Computed values

Sr4TeO3 [Pm-3m, no. 221] | rSCAN (remark: doubtful: it includes the strain energy of another functional's geometry) | mixing energy relative to SrO and SrTe in the Fm-3m structure: 631.1 meV per atom